Calculated properties

Crystal, Symmetry, System, Method, Density of states within about 0.2 eV of the Fermi level [states/eV per atom]
orthorhombic Ti4Al(100), "Imma, orthorhombic", 6.6 Å thick film, DFT-r2SCAN, 1.498